Calculated properties

isolated neutral Mn–Rb atom pair, Rb → Mn (at rest), vs. E_lab, classical scattering on the repulsive part of V(r), lowest state found by scalar-relativistic r2SCAN (remark: not checked against measurements) -> nuclear stopping cross section (at 256 eV) 476 eV Å², nuclear stopping cross section (at 767 eV) 880 eV Å², nuclear stopping cross section (at 2556 eV) 1580 eV Å², nuclear stopping cross section (at 7667 eV) 2380 eV Å²
an isolated pair of neutral Sc and Br atoms, lowest electronic state found, classical scattering by the repulsive part of the potential, Sc striking Br at rest, by laboratory energy by scalar-relativistic r2SCAN (remark: not checked against measurements) -> nuclear stopping cross section (at 156 eV) 297 eV Å², nuclear stopping cross section (at 469 eV) 528 eV Å², nuclear stopping cross section (at 1563 eV) 860 eV Å², nuclear stopping cross section (at 4688 eV) 1270 eV Å²
isolated neutral Cu–Sr atom pair, Sr → Cu (at rest), vs. E_lab, classical scattering on the repulsive part of V(r), lowest state found by scalar-relativistic r2SCAN (remark: not checked against measurements) -> nuclear stopping cross section (at 238 eV) 445 eV Å², nuclear stopping cross section (at 714 eV) 837 eV Å², nuclear stopping cross section (at 2379 eV) 1590 eV Å², nuclear stopping cross section (at 7137 eV) 2490 eV Å²
an isolated pair of neutral Sc and Y atoms, lowest electronic state found, classical scattering by the repulsive part of the potential, Y striking Sc at rest, by laboratory energy by scalar-relativistic r2SCAN (remark: not checked against measurements) -> nuclear stopping cross section (at 298 eV) 549 eV Å², nuclear stopping cross section (at 893 eV) 999 eV Å², nuclear stopping cross section (at 2978 eV) 1720 eV Å², nuclear stopping cross section (at 8933 eV) 2490 eV Å²
isolated neutral C–F atom pair, F → C (at rest), vs. E_lab, classical scattering on the repulsive part of V(r), lowest state found by scalar-relativistic r2SCAN (remark: not checked against measurements) -> nuclear stopping cross section (at 258 eV) 144 eV Å², nuclear stopping cross section (at 775 eV) 243 eV Å², nuclear stopping cross section (at 2582 eV) 316 eV Å², nuclear stopping cross section (at 7745 eV) 313 eV Å²
an isolated pair of neutral As and Cs atoms, lowest electronic state found, classical scattering by the repulsive part of the potential, Cs striking As at rest, by laboratory energy by scalar-relativistic r2SCAN (remark: not checked against measurements) -> nuclear stopping cross section (at 277 eV) 673 eV Å², nuclear stopping cross section (at 832 eV) 1230 eV Å², nuclear stopping cross section (at 2774 eV) 2250 eV Å², nuclear stopping cross section (at 8322 eV) 3520 eV Å²
isolated neutral V–Zr atom pair, Zr → V (at rest), vs. E_lab, classical scattering on the repulsive part of V(r), lowest state found by scalar-relativistic r2SCAN (remark: not checked against measurements) -> nuclear stopping cross section (at 279 eV) 477 eV Å², nuclear stopping cross section (at 837 eV) 919 eV Å², nuclear stopping cross section (at 2791 eV) 1690 eV Å², nuclear stopping cross section (at 8372 eV) 2540 eV Å²
isolated neutral Nb–Cd atom pair, Nb → Cd (at rest), vs. E_lab, classical scattering on the repulsive part of V(r), lowest state found by scalar-relativistic r2SCAN (remark: not checked against measurements) -> nuclear stopping cross section (at 183 eV) 459 eV Å², nuclear stopping cross section (at 548 eV) 866 eV Å², nuclear stopping cross section (at 1826 eV) 1650 eV Å², nuclear stopping cross section (at 5479 eV) 2670 eV Å²
isolated neutral Si–Pd atom pair, Si → Pd (at rest), vs. E_lab, classical scattering on the repulsive part of V(r), lowest state found by scalar-relativistic r2SCAN (remark: not checked against measurements) -> nuclear stopping cross section (at 126 eV) 150 eV Å², nuclear stopping cross section (at 379 eV) 284 eV Å², nuclear stopping cross section (at 1264 eV) 479 eV Å², nuclear stopping cross section (at 3792 eV) 692 eV Å²
isolated neutral Mo–Cs atom pair, Cs → Mo (at rest), vs. E_lab, classical scattering on the repulsive part of V(r), lowest state found by scalar-relativistic r2SCAN (remark: not checked against measurements) -> nuclear stopping cross section (at 239 eV) 659 eV Å², nuclear stopping cross section (at 716 eV) 1250 eV Å², nuclear stopping cross section (at 2385 eV) 2280 eV Å², nuclear stopping cross section (at 7155 eV) 3680 eV Å²
Ir–Ir pair (neutral atoms, isolated), lowest electronic state found, classical scattering by the repulsive part of the potential, Ir striking Ir at rest, by laboratory energy by scalar-relativistic r2SCAN (remark: not checked against measurements) -> nuclear stopping cross section (at 200 eV) 524 eV Å², nuclear stopping cross section (at 600 eV) 1090 eV Å², nuclear stopping cross section (at 2000 eV) 2230 eV Å², nuclear stopping cross section (at 6000 eV) 3950 eV Å²
isolated neutral Be–I atom pair, Be → I (at rest), vs. E_lab, classical scattering on the repulsive part of V(r), lowest state found by scalar-relativistic r2SCAN (remark: not checked against measurements) -> nuclear stopping cross section (at 107 eV) 36.0 eV Å², nuclear stopping cross section (at 321 eV) 56.9 eV Å², nuclear stopping cross section (at 1071 eV) 83.0 eV Å²
an isolated pair of neutral Na and Zn atoms, lowest electronic state found, classical scattering by the repulsive part of the potential, Na striking Zn at rest, by laboratory energy by scalar-relativistic r2SCAN (remark: not checked against measurements) -> nuclear stopping cross section (at 135 eV) 145 eV Å², nuclear stopping cross section (at 405 eV) 256 eV Å², nuclear stopping cross section (at 1352 eV) 402 eV Å², nuclear stopping cross section (at 4055 eV) 552 eV Å²
an isolated pair of neutral Na and I atoms, lowest electronic state found, classical scattering by the repulsive part of the potential, I striking Na at rest, by laboratory energy by scalar-relativistic r2SCAN (remark: not checked against measurements) -> nuclear stopping cross section (at 652 eV) 631 eV Å², nuclear stopping cross section (at 1956 eV) 1130 eV Å², nuclear stopping cross section (at 6520 eV) 1890 eV Å², nuclear stopping cross section (at 19560 eV) 2640 eV Å²
isolated neutral K–Ta atom pair, K → Ta (at rest), vs. E_lab, classical scattering on the repulsive part of V(r), lowest state found by scalar-relativistic r2SCAN (remark: not checked against measurements) -> nuclear stopping cross section (at 122 eV) 153 eV Å², nuclear stopping cross section (at 365 eV) 281 eV Å², nuclear stopping cross section (at 1216 eV) 504 eV Å², nuclear stopping cross section (at 3648 eV) 785 eV Å²
isolated neutral Al–Os atom pair, Al → Os (at rest), vs. E_lab, classical scattering on the repulsive part of V(r), lowest state found by scalar-relativistic r2SCAN (remark: not checked against measurements) -> nuclear stopping cross section (at 114 eV) 95.2 eV Å², nuclear stopping cross section (at 343 eV) 176 eV Å², nuclear stopping cross section (at 1142 eV) 305 eV Å², nuclear stopping cross section (at 3426 eV) 464 eV Å²
an isolated pair of neutral Cu and Ge atoms, lowest electronic state found, classical scattering by the repulsive part of the potential, Ge striking Cu at rest, by laboratory energy by scalar-relativistic r2SCAN (remark: not checked against measurements) -> nuclear stopping cross section (at 214 eV) 379 eV Å², nuclear stopping cross section (at 643 eV) 734 eV Å², nuclear stopping cross section (at 2143 eV) 1330 eV Å², nuclear stopping cross section (at 6429 eV) 2020 eV Å²
isolated neutral F–Ge atom pair, F → Ge (at rest), vs. E_lab, classical scattering on the repulsive part of V(r), lowest state found by scalar-relativistic r2SCAN (remark: not checked against measurements) -> nuclear stopping cross section (at 126 eV) 105 eV Å², nuclear stopping cross section (at 378 eV) 188 eV Å², nuclear stopping cross section (at 1262 eV) 295 eV Å², nuclear stopping cross section (at 3785 eV) 401 eV Å²
isolated neutral Tc–Ta atom pair, Ta → Tc (at rest), vs. E_lab, classical scattering on the repulsive part of V(r), lowest state found by scalar-relativistic r2SCAN (remark: not checked against measurements) -> nuclear stopping cross section (at 285 eV) 594 eV Å², nuclear stopping cross section (at 854 eV) 1230 eV Å², nuclear stopping cross section (at 2848 eV) 2460 eV Å², nuclear stopping cross section (at 8544 eV) 4170 eV Å²
isolated neutral Ti–Mo atom pair, Mo → Ti (at rest), vs. E_lab, classical scattering on the repulsive part of V(r), lowest state found by scalar-relativistic r2SCAN (remark: not checked against measurements) -> nuclear stopping cross section (at 300 eV) 483 eV Å², nuclear stopping cross section (at 901 eV) 945 eV Å², nuclear stopping cross section (at 3005 eV) 1770 eV Å², nuclear stopping cross section (at 9014 eV) 2670 eV Å²